(010) TaMn₂B₄ surface [#71], d_slab = 7.8 Å; r2SCAN meta-GGA (remark: doubtful: it includes the strain energy of another functional's geometry); E_surf 3.48 J m-2
(112̄0) ordered In₀.₅Ga₀.₅F₃ surface [#148], d_slab = 12.9 Å; HISS (remark: doubtful: it includes the strain energy of another functional's geometry); E_surf 0.79 J m-2
(110) LiCu₂Si surface [#225], d_slab = 4.0 Å; HSE06 hybrid DFT (remark: doubtful: it includes the strain energy of another functional's geometry); E_surf 0.89 J m-2
(010) Y₂PtSi surface [#38], d_slab = 9.9 Å; rev-vdW-DF2 (remark: doubtful: it includes the strain energy of another functional's geometry); E_surf 1.58 J m-2
(110) ScPtPdIn surface [#216], d_slab = 9.2 Å; HISS+SOC (remark: doubtful: it includes the strain energy of another functional's geometry); E_surf 1.27 J m-2
(010) CaMg₃Zn surface [#11], d_slab = 4.3 Å; MACE-MPA-0 (machine-learned potential); E_surf 0.69 J m-2
(110) YScIn₂N₄ surface [#99], d_slab = 11.7 Å; DFT (PBEsol); E_surf 0.93 J m-2
Sc5IrNi4 [P4/mmm], (110) surface, 4.4 Å film; PET-OMat-S (machine-learned potential); E_surf 1.21 J m-2
(110) ScAu₂Al surface [#225], d_slab = 11.5 Å; r2SCAN+D3(BJ); E_surf 1.53 J m-2
(010) GaAlS₂Se surface [#8], d_slab = 5.6 Å; HSE06 hybrid DFT (remark: doubtful: the cells may differ in a second way, such as a distortion that only some of them made, so their differences needn't come from the stated change); E_surf 0.47 J m-2
(100) Fe₇Si surface [#139], d_slab = 9.8 Å; HSE06 hybrid DFT (remark: doubtful: it includes the strain energy of another functional's geometry); E_surf 2.03 J m-2
(001) CaMgS₂ surface [#63], d_slab = 16.4 Å; PET-OMat-S (machine-learned potential); E_surf 0.28 J m-2
(001) Bi₂O₂S surface [#58], d_slab = 9.5 Å; DFT-LDA (remark: doubtful: it includes the strain energy of another functional's geometry); E_surf 0.95 J m-2
ZrTa8Nb2 [C2/m], (001) surface, 14.3 Å film; DFT (PBEsol); E_surf 2.76 J m-2
(001) CrAg₈ surface [#139], d_slab = 4.1 Å; DFT (PBEsol); E_surf 1.20 J m-2
TlCuTiTe3 [P21/m], (010) surface, 3.9 Å film; r2SCAN+SOC (remark: doubtful: it includes the strain energy of another functional's geometry); E_surf 0.20 J m-2